First-principles data

Ba2LaBiO6 (Fm-3m, #225) was studied in GGA-PBEsol, where its formation energy from the elements equals -2.41 eV per atom.
Within GGA-PBEsol, NbPt2Ag (P4/mmm, #123) is found to have a c-axis resistivity–mean free path product of 7.901 10⁻¹⁶ Ω m².